First-principles data

| Formula | System | Functional | Remark | Initial-state O 1s binding-energy shift (relative to its element's mean in the defect-free film) [eV] | Initial-state O 1s binding-energy shift (relative to the same atom without the defect) [eV] |
|---|---|---|---|---|---|
| a-InGaZnO₄ cooled at a rate of 270 × 10¹² K/s | O atom (bonded to 1 In, 1 Ga and 2 Zn; 3.97 Å from the defect) at an O vacancy holding one H (charge -1; as H on metal; the missing O was bonded to 1 In, 1 Ga and 2 Zn; nearest metals Zn at 1.7 Å, Zn at 1.8 Å, Ga at 1.8 Å, In at 2.6 Å and Zn at 3.3 Å) | r²SCAN | not checked against measurements; a learned potential made the glass; it may ionize in a larger cell; metals trap two of the electrons, and in HSE06 such forms are almost never as stable as charge +1; without the cell's charged background, about 0.2 eV higher per unit of positive charge; with the core hole its sign may differ | 0.04 | 0.15 |